Simulation summary

r²SCAN gives KFeO3 in Pm-3m (same cell size and shape as KOsO3) (remark: doubtful) a C12 of 42.48 GPa and a ν (Hill average) of 0.168.

GGA-PBEsol gives Co2CuAl in P4/mmm a C12 of 156.2 GPa, a C13 of 169.2 GPa, a C33 of 209.0 GPa, a C44 of 141.6 GPa, a maximum atom-resolved spin moment of 0.989 μB and a ν (Hill average) of 0.324.